DFT results

Q: What does RPBE give for P on Si's site near Si on Ni's site in nickel disilicide (NiSi2) (#225) (remark: not checked against measurements; the real crystal may never be dilute in its defects)?
A: The formation-energy difference from P_Ni is -0.13 eV.